When Os(i) in Si (silicon) (charge 0, spin 1, about Td symmetry, nucleus: Si with 4 Si at 2.32 to 2.35 Å, 4.78 Å from the atom with the most spin, mean of 4 alike) is calculated with DD-PBE0 on HSE06 geometries, the site spin magnetisation (Voronoi-cell integration) is 0.006 electrons.